## Hf2ZrNbS8 [P-3m1], S-site Se (SeS) (site 1 of 4), 1 in 24
PET-MAD-S 1.6 (machine-learned potential) results
remark: doubtful: it includes the strain energy of another functional's geometry
substitution energy: 0.48 eV

## Zr3PtPd2Al3 [P31m], Pd-site Cu (CuPd), 1 in 6
DFT (PBEsol) results
substitution energy: 0.96 eV